crystal; space group; case; method; binding energy (positive if they attract) (Li_Zn(+1) + Sn_In(+1) → Li_Zn–Sn_In(+2)) [eV]; binding energy (positive if they attract) (Li_Zn(0) + Sn_In(+1) → Li_Zn–Sn_In(+1)) [eV]; binding energy (positive if they attract) (Li_Zn(-1) + Sn_In(+1) → Li_Zn–Sn_In(0)) [eV]
InGaZnO4; P2/m; Li on Zn's site next to Sn on In's site, an ordered alloy; HSE06 hybrid DFT; -0.14; -0.05; 0.35